DFT results

1T-PtSe<sub>2</sub> | PBE+D3(BJ) | density of states within about 0.2 eV of the Fermi level 0.245 states/eV per atom | mean Fermi velocity 4.599 10⁵ m/s
orthorhombic PtSi in Pnma | DFT-r2SCAN | density of states within about 0.2 eV of the Fermi level 0.215 states/eV per atom | shear modulus (Hill average) 75.70 GPa | Young's modulus (Hill average) 200.3 GPa
CoCuSeTe, ultrathin sheet | DFT-PBE | density of states within about 0.2 eV of the Fermi level 0.847 states/eV per atom | spin polarisation near the Fermi level -46.11 % | largest spin moment on one atom 1.802 μB
Fe<sub>3</sub>Pt<sub>3</sub>CoMn in P-4m2 | WC | density of states within about 0.2 eV of the Fermi level 0.748 states/eV per atom | spin polarisation near the Fermi level -31.04 % | largest spin moment on one atom 3.551 μB